Calculated properties

Ti3InN (space group Pm-3m), +1.5% uniaxial strain along [001]; HSE; computed E_gap 0.00 eV
ordered In0.2Ga0.2Al0.6As (space group No. 160), constrained to the InGaAl3P5 lattice; HISS; computed E_gap 1.59 eV
TaW2Si6 (space group C222); HSE; computed E_gap 0.00 eV
Mg3Y6Al2In (space group No. 71); LDA; computed E_gap 0.00 eV
CaCuPN (space group No. 129); HSE03; computed E_gap 0.00 eV
Ge4S3Te (space group R3m); HSE; computed E_gap 0.40 eV
GeSi5 (space group No. 12), constrained to the SnSi5 lattice; HSE; computed E_gap 1.18 eV
AlSF (space group No. 129); r2SCAN+D3(BJ)-ATM+SOC; computed E_gap 0.00 eV
IrRuNi2Si2 (space group P4mm); GGA-PBEsol; computed E_gap 0.00 eV
KNa2BiBr6 (space group No. 146), (0001) plane strained biaxially by +0.8%; HISS; computed E_gap 4.86 eV
Mg3HgS4 (space group P-43m); LDA; computed E_gap 1.77 eV
Hf2ZrVN4 (space group No. 47), constrained to the Hf2ZrTiN4 lattice; GGA-PBEsol; computed E_gap 0.00 eV
SrPbHf2O6 (space group Imm2); HSE; computed E_gap 4.63 eV
GeC (space group No. 166); GLLB-SC; computed E_gap 0.94 eV
InGa3P3Bi (space group No. 160); GGA-PBEsol; computed E_gap 0.00 eV
Au2HgSiS2Se2 (space group No. 42); HSE; computed E_gap 0.48 eV
Ga6AlAsSb6 (space group No. 44), -0.5% uniaxial deformation along [100]; r2SCAN+SOC; computed E_gap 0.40 eV
ordered Cd0.5Hg0.5TlCl (space group No. 115); HSE12; computed E_gap 0.00 eV
Ag2SiSTe2 (space group No. 36); LDA; computed E_gap 0.34 eV
Pb2BiNbO6 (space group No. 146); N12-SX; computed E_gap 3.26 eV
ordered Cd0.5Hg0.25Zn0.25Te (space group No. 6); HSE; computed E_gap 1.18 eV
VRhSb (space group F-43m); HSE; computed E_gap 0.00 eV
ScAlSi (space group No. 189); SG4; computed E_gap 0.00 eV
BaRh2GaAs (space group No. 107); HISS+SOC; computed E_gap 0.00 eV